Simulation summary

Within GGA-PBE, a (0 0 1)-oriented monoclinic FeCoNi surface (space group P2/m, #10) (18.4 Å film) is found to have a work function of 4.93 eV.

A neutral chromium vacancy (VCr) in a sheet of CrSiTe3 (30-atom cell) was studied in GGA-PBEsol, where its work function equals 5.11 eV.

a (0001)-oriented hcp Pd surface (9.1 Å film) was studied in r²SCAN, where its work function equals 5.27 eV. Experimentally, Pd (fcc (A1), Fm-3m) has a work function of 4.99 eV.

A 2D form of rhombohedral NbSSe (space group R3m, #160) (1 layer) was studied in GGA-PBE (remark: doubtful), where its work function equals 5.86 eV.

A (110)-oriented film of In (about 15 Å thick, with Sb for the outermost In) was studied in r²SCAN, where its work function equals 4.74 eV.

a (11-20)-oriented rhombohedral TiNiSi4 surface (space group R-3m, #166) (3.6 Å film) was studied in GGA-PBEsol, where its work function equals 4.32 eV.

a (1 1 0)-oriented cubic LiRuGa2 surface (space group Fm-3m, #225) (6.4 Å film) was studied in GGA-PBE, where its work function equals 4.30 eV.

Within GGA-PBE, a (0 1 0)-oriented orthorhombic AuCuSn8 surface (space group C222, #21) (17.7 Å film) is found to have a work function of 3.99 eV.

Within r²SCAN, the (010) surface of HfW2TiO8 (space group Cmmm) (3.4 Å film) is found to have a work function of 4.79 eV.

Within LDA, a (0 1 0)-oriented orthorhombic CrSb2 surface (space group Pnnm, #58) (6.8 Å film) is found to have a work function of 4.71 eV.

a (10-11)-oriented hexagonal close-packed Rh surface (4.2 Å film) was studied in GGA-PBE, where its work function equals 5.01 eV. Experiment gives Rh (fcc, Fm-3m) a work function of 4.68 eV (thermal work function).

Within GGA-PBEsol, the (110) surface of rock-salt SnSe (space group Fm-3m) (14.7 Å film) is found to have a work function of 4.13 eV. Experiment gives SnSe (Pnma) a work function of 3.9 eV.

a (1 0 0)-oriented monoclinic Hf2TiN3 surface (space group C2/m, #12) (19.9 Å film) was studied in GGA-PBEsol, where its work function equals 2.59 eV.

Within LDA, a (11-20)-oriented hexagonal MnBi surface (space group P63/mmc, #194) (8.6 Å film) is found to have a work function of 4.45 eV.

Within r²SCAN, the (110) surface of W6Mo (space group C2/m) (13.0 Å film) is found to have a work function of 4.57 eV.

a (1 1 0)-oriented tetragonal RhAl3 surface (space group P4/mmm, #123) (4.0 Å film) was studied in GGA-PBEsol, where its work function equals 4.51 eV.

A (10-10)-oriented film of NiTe2 (about 10 Å thick, with Cl for the outermost Te) was studied in GGA-PBEsol, where its work function equals 5.51 eV.

Within r²SCAN, the (100) surface of Ni3Sn (space group Pmmn) (8.4 Å film) is found to have a work function of 4.80 eV.

a (1 0 0)-oriented monoclinic ordered TiSi0.5Ge0.5 surface (space group C2/m, #12) (8.7 Å film) was studied in GGA-PBE, where its work function equals 3.71 eV.

Within BLYP, a (0 1 0)-oriented orthorhombic Zr3WRu2Si3 surface (space group Amm2, #38) (17.8 Å film) is found to have a work function of 3.22 eV.

A (0001)-oriented film of Fe3Co2 (about 8 Å thick ({111} on the underlying cubic axes), with Ni for the outermost Co) was studied in LDA, where its work function equals 4.73 eV.

Within rev-vdW-DF2, selenium incorporated on the phosphorus sublattice (SeP) in a sheet of Zn2PBr (25% Se) (remark: doubtful) is found to have a work function of 3.05 eV.

Within GGA-PBE, a (1 1 0)-oriented orthorhombic ordered Hf0.5Ti0.5Si surface (space group Pmc21, #26) (9.0 Å film) is found to have a work function of 3.37 eV.

a (1 0 0)-oriented monoclinic Zr5C2N3 surface (space group C2/m, #12) (14.6 Å film) was studied in GGA-PBE, where its work function equals 2.61 eV.